Computed values

| crystal | symmetry | case | method | remark | result |
|---|---|---|---|---|---|
| CoSe2 | P-3m1, No. 164 | - | PBEsol+DMFT | - | largest lasting moment of a d shell in the paramagnet 0.126 μB; largest instantaneous moment of a d shell 1.362 μB; mass enhancement of the quasiparticles 1.189 |
| PbCdSn2S4 | Pm, No. 6 | neutral V(Sn) center (3-fold site), 32-atom cell, from the pure elements | HSE06 | doubtful: it includes the strain energy of another functional's geometry | formation energy 0.61 eV |
| CrAl8 | I4/mmm | (001) surface, 3.9 Å film | r2SCAN+rVV10 | - | magnetic moment 0.46 μB per atom |
| ordered Sn0.25Ge0.75Se0.75Te0.25(0 1 0) slab | Cm, No. 8 | 4.1 Å film | PET-OMat-S (machine-learned potential) | - | surface energy 0.17 J/m² |
| BaYb2NiO5 | Immm | - | optPBE-vdW | 4f levels left out | calculated band gap 0.00 eV |
| TaVCu | Cmmm, No. 65 | - | PET-OMAD-S (machine-learned potential) | - | bulk modulus 171 GPa |
| W2Mo2GeSi7 | Cm | neutral W vacancy (next to 2 Ge and 8 Si), 36-atom cell, from the pure elements | rSCAN | doubtful: it includes the strain energy of another functional's geometry | formation energy 3.04 eV |
| Au4Ag3In2 | C2/m | - | HSE06 | - | density of states within about 0.4 eV of the Fermi level 0.251 states/eV per atom |
| PtNi3Ge2 | P4mm, No. 99 | Ga(Ge) center (next to 5 Ni and 4 Pt), 25% Ga | MS-PBEl | - | density of states within about 0.4 eV of the Fermi level 0.345 states/eV per atom |
| RbNa2Bi(1 1 0) slab | Fm-3m, No. 225 | 14.1 Å film | HSE06 | - | calculated band gap 0.26 eV |
| CaS2C2O6F6 | R-3, No. 148 | sheet, 1 layer | HSE06+D3 | - | ionization energy 9.36 eV |
| Ba2In6Sn | P-3m1, No. 164 | - | r²SCAN | - | density of states within about 0.2 eV of the Fermi level 0.471 states/eV per atom |
| Sn2Si3Ge2C | Pm, No. 6 | - | HSE06 | doubtful: it includes the strain energy of another functional's geometry | energy of mixing from Sn2Ge5C and Sn2Si5C in the Pm structure -18.95 meV/atom |
| NiAs-type SnCu | - | Sc(Sn) center, 1 in 16 | r²SCAN | - | lattice constant a 4.141 Å; lattice constant c 5.003 Å; mean distance from the doped site to its 6 nearest neighbours 2.759 Å; change in volume per atom -0.316 % |
| ordered Mg0.25Cd0.125Hg0.625S | I-42m, No. 121 | - | r²SCAN | - | electron effective mass 0.11 electron masses |
| PtCu2(0 0 1) slab | I4_1/amd, No. 141 | 5.6 Å film | HSE06 | doubtful: it includes the strain energy of another functional's geometry | surface energy 1.72 J/m² |